{"compound": "intermetallic CeAu2Ga2", "space_group": "I4/mmm, #139", "system": "on the lattice of CeAu2Si2", "method": "DFT-LDA", "remark": "doubtful", "density of states within about 0.2 eV of the Fermi level [states/eV per atom]": 1.726, "largest spin moment on one atom [μB]": 0.444}